Crystal; Symmetry; Case; Theory; Result
Ga3N2As; P3m1; -; DFT (r2SCAN); density of states within about 0.4 eV of the Fermi level 0.080 states/eV per atom
YIn7; Fm-3m; Cd substituting for In (next to 10 In and 2 Y), 1 in 28; r2SCAN+SOC; density of states within about 0.4 eV of the Fermi level 0.461 states/eV per atom
Y2Ni4AlSi3; C222; Bi on the Si site (BiSi) (4-fold site), 1/9 substitution; v2-sregTM; density of states within about 0.4 eV of the Fermi level 0.586 states/eV per atom
1T-TiTe2; P-3m1; Zr on the Ti site (ZrTi), 1/9 substitution; r2SCAN+D3(BJ); density of states within about 0.4 eV of the Fermi level 0.446 states/eV per atom
cubic perovskite BaNbO3; Pm-3m; Mn on the Nb site (MnNb), 12.5% Mn-doped; DFT-PBEsol; "density of states within about 0.4 eV of the Fermi level 0.287 states/eV per atom; spin polarisation near the Fermi level 4.89 %; largest spin moment on one atom 3.805 μB"
CuCoCr4S8; F-43m; neutral Cu interstitial, 28-atom cell; hybrid DFT (HSE06); "density of states within about 0.4 eV of the Fermi level 0.154 states/eV per atom; spin polarisation near the Fermi level 83.55 %; net spin moment of the cell 29 μB; largest spin moment on one atom 2.991 μB"
NbMo3C2N2; P-6m2; neutral N vacancy, 32-atom cell; r2SCAN+D3(BJ)-ATM; density of states within about 0.4 eV of the Fermi level 0.307 states/eV per atom
K2MgCoH6; P-3; -; hybrid DFT (HSE06); density of states within about 0.4 eV of the Fermi level 0.241 states/eV per atom